Calculated properties

Within phonons alone in r2SCAN, at 300 K, Pd5InP (P4/mmm) is found to have a r2SCAN electron mean free path at 300 K of 26.4 nm.

Within phonons alone in r2SCAN, at 300 K, the Li-Ca-Pd compound LiCa2Pd2 (Immm, No. 71) is found to have a r2SCAN electron mean free path at 300 K of 23.8 nm.

Zr3Be3Si2B (P-62m) was studied in phonons alone in r2SCAN, at 300 K, where its r2SCAN electron mean free path at 300 K equals 14.5 nm.

Within phonons alone in r2SCAN, at 300 K, P2SeY3 (Immm, No. 71) is found to have a r2SCAN electron mean free path at 300 K of 13.9 nm.

Within phonons alone in r2SCAN, at 300 K, RhTe2 (rhodium ditelluride) (C2/m, No. 12) is found to have a r2SCAN electron mean free path at 300 K of 19.4 nm.

Within phonons alone in r2SCAN, at 300 K, LaMgSiB3 (I4/mmm) is found to have a r2SCAN electron mean free path at 300 K of 22.0 nm.

Within phonons alone in r2SCAN, at 300 K, ThPtGa (P-62m) is found to have a r2SCAN electron mean free path at 300 K of 8.6 nm.

Within phonons alone in r2SCAN, at 300 K, BaAlSi (P-6m2) is found to have a r2SCAN electron mean free path at 300 K of 3.2 nm.